Simulation summary

GaAl2As2Sb(010) surface (space group Imm2, no. 44), 6.2-Å-thick slab; HSE06; electron affinity 4.61 eV
MgZn2S3(010) surface (space group Imm2, no. 44), 11.6-Å-thick slab; PBEsol; electron affinity 3.82 eV